Computed values

Q: What does r2SCAN meta-GGA give for an O vacancy with added N near the interface of SiO2 on the (001) surface of Si (model 3) (1.8 Å into the amorphous SiO2 from interface 1) (remark: one site in one model; includes a wider rearrangement of the stack; the defect moves or rebonds away from this site; its depth differs with its charge; the same calculation in HSE06 missed its lab check)?
A: The (+1/0) charge transition level above the Si VBM is 0.21 eV.